First-principles data

1. free-standing wz-ZnO(0001) (bulk space group P6_3mc, thickness of 4 cation layers), 2×2 supercell, 2 F⁻ adsorbed on the positive surface and as many H⁺ on the negative surface per 36 Å² cell: r2SCAN+rVV10 (remark: not checked against measurements) change from the bulk in the spacing between cation layers 1 and 2 (counted from the polarization's positive face) 0.1 %, change from the bulk in the spacing between cation layers 2 and 3 (counted from the polarization's positive face) 0.2 %, change from the bulk in the spacing between cation layers 3 and 4 (counted from the polarization's positive face) 0.6 %
2. unsupported 8-cation-layer (101) slab cleaved from ferroelectric o-HfO₂ (Pca21), polar c axis, bare surfaces: r2SCAN+rVV10 (remark: this method missed its lab check; it may have no barrier to the lower form; only metastable) change from the bulk in the spacing between cation layers 1 and 2 (counted from the polarization's positive face) -25.2 %, change from the bulk in the spacing between cation layers 2 and 3 (counted from the polarization's positive face) 11.8 %, change from the bulk in the spacing between cation layers 3 and 4 (counted from the polarization's positive face) -2.9 %, change from the bulk in the spacing between cation layers 4 and 5 (counted from the polarization's positive face) 1.2 %, change from the bulk in the spacing between cation layers 5 and 6 (counted from the polarization's positive face) 2.6 %, change from the bulk in the spacing between cation layers 6 and 7 (counted from the polarization's positive face) 7.0 %
3. substrate-free film with 6 layers of cations cut parallel to (001) from a theta-phase Al₂O₃ crystal (C2/m), bare slab, lateral cell dimensions optimized, areas based on the original cut, indices in the 11.8 × 2.9 × 5.6 Å basis: r2SCAN+rVV10 (remark: this method missed its lab check; the film left that phase as it relaxed, and what it became depends on the search) change from the bulk in the spacing between cation layers 1 and 2 (counted from the surface, mean of both faces) 9.4 %, change from the bulk in the spacing between cation layers 2 and 3 (counted from the surface, mean of both faces) 4.4 %, change from the bulk in the spacing between cation layers 3 and 4 (counted from the surface, mean of both faces) 9.2 %
4. free-standing TiO₂(101) thin film (rutile, P42/mnm, 6 cation layers), 2×1 supercell, 5 HF adsorbed on each surface per 50 Å² cell: r2SCAN+rVV10 (remark: not checked against measurements) change from the bulk in the spacing between cation layers 1 and 2 (counted from the surface, mean of both faces) 1.3 %, change from the bulk in the spacing between cation layers 2 and 3 (counted from the surface, mean of both faces) -0.8 %, change from the bulk in the spacing between cation layers 3 and 4 (counted from the surface, mean of both faces) 0.8 %
5. unsupported 6-cation-layer Hf₀.₅Zr₀.₅O₂ (100) slab cleaved from the monoclinic P21/c phase, alternate-plane Hf/Zr ordering, 2 O_ads (peroxo) per 27 Å² on each side: r2SCAN+rVV10 (remark: not checked against measurements) change from the bulk in the spacing between cation layers 1 and 2 (counted from the surface, mean of both faces) 2.5 %, change from the bulk in the spacing between cation layers 2 and 3 (counted from the surface, mean of both faces) 0.1 %, change from the bulk in the spacing between cation layers 3 and 4 (counted from the surface, mean of both faces) 0.2 %
6. unsupported 8-cation-layer ZrO₂ (011) slab cleaved from the monoclinic P21/c phase, biaxially strained by +3%, no adsorbates: r2SCAN+rVV10 (remark: this method missed its lab check) change from the bulk in the spacing between cation layers 1 and 2 (counted from the surface, mean of both faces) -22.2 %, change from the bulk in the spacing between cation layers 2 and 3 (counted from the surface, mean of both faces) 8.3 %, change from the bulk in the spacing between cation layers 3 and 4 (counted from the surface, mean of both faces) -5.0 %, change from the bulk in the spacing between cation layers 4 and 5 (counted from the surface, mean of both faces) 2.8 %
7. free-standing α-PbO₂-type (Pbcn) GeO₂(001) slab with 3 cation layers, indexing cell: 4.3 × 5.3 × 4.8 Å, adsorbates: none: r2SCAN+rVV10 (remark: this method missed its lab check; it may have no barrier to the lower form; only metastable) change from the bulk in the spacing between cation layers 1 and 2 (counted from the surface, mean of both faces) 2.2 %
8. free-standing wz-AlN(101̄0) (bulk space group P6_3mc, thickness of 7 cation layers), bare surfaces: r2SCAN+rVV10 (remark: this method missed its lab check) change from the bulk in the spacing between cation layers 1 and 2 (counted from the surface, mean of both faces) -2.7 %, change from the bulk in the spacing between cation layers 2 and 3 (counted from the surface, mean of both faces) -0.4 %, change from the bulk in the spacing between cation layers 3 and 4 (counted from the surface, mean of both faces) -0.1 %
9. free-standing wz-GaN(101̄0) (bulk space group P6_3mc, thickness of 6 cation layers), bare surfaces: r2SCAN+rVV10 (remark: this method missed its lab check) change from the bulk in the spacing between cation layers 1 and 2 (counted from the surface, mean of both faces) -2.7 %, change from the bulk in the spacing between cation layers 2 and 3 (counted from the surface, mean of both faces) -0.5 %, change from the bulk in the spacing between cation layers 3 and 4 (counted from the surface, mean of both faces) -0.3 %
10. a free-standing (101) film of 6 cation layers cut from rutile (P42/mnm) SnO2, at +2% biaxial strain, bare: r2SCAN+rVV10 (remark: this method missed its lab check) change from the bulk in the spacing between cation layers 1 and 2 (counted from the surface, mean of both faces) -1.9 %, change from the bulk in the spacing between cation layers 2 and 3 (counted from the surface, mean of both faces) 0.5 %, change from the bulk in the spacing between cation layers 3 and 4 (counted from the surface, mean of both faces) -0.2 %
11. a free-standing (100) film of 8 cation layers cut from rock salt (Fm-3m) MgO, 2×2 cell, with 1 H2O taken up on each face per 35 Å² cell: r2SCAN+rVV10 (remark: not checked against measurements) change from the bulk in the spacing between cation layers 1 and 2 (counted from the surface, mean of both faces) -0.6 %, change from the bulk in the spacing between cation layers 2 and 3 (counted from the surface, mean of both faces) 0.3 %, change from the bulk in the spacing between cation layers 3 and 4 (counted from the surface, mean of both faces) -0.1 %, change from the bulk in the spacing between cation layers 4 and 5 (counted from the surface, mean of both faces) 0.1 %
12. freestanding 6-cation-layer (2̄01) slab cleaved from bulk C2/m β-Ga₂O₃, orientation referred to a 12.2 Å × 3.0 Å × 5.8 Å cell, 2×1 periodic cell, after adsorption of 4 HF per 45 Å² on each face: r2SCAN+rVV10 (remark: not checked against measurements) change from the bulk in the spacing between cation layers 1 and 2 (counted from the surface, mean of both faces) 12.1 %, change from the bulk in the spacing between cation layers 2 and 3 (counted from the surface, mean of both faces) -2.1 %, change from the bulk in the spacing between cation layers 3 and 4 (counted from the surface, mean of both faces) 1.4 %
13. 8-cation-layer CeO₂(110) slab (fluorite, Fm-3m) in vacuum, after adsorption of 2 HF per 42 Å² on each of the two surfaces: r2SCAN+rVV10 (remark: not checked against measurements; sensitive to the arrangement of H) change from the bulk in the spacing between cation layers 1 and 2 (counted from the face with the higher vacuum level) -0.8 %, change from the bulk in the spacing between cation layers 2 and 3 (counted from the face with the higher vacuum level) 0.5 %, change from the bulk in the spacing between cation layers 3 and 4 (counted from the face with the higher vacuum level) -0.1 %, change from the bulk in the spacing between cation layers 4 and 5 (counted from the face with the higher vacuum level) 0.4 %, change from the bulk in the spacing between cation layers 5 and 6 (counted from the face with the higher vacuum level) -0.9 %, change from the bulk in the spacing between cation layers 6 and 7 (counted from the face with the higher vacuum level) 2.5 %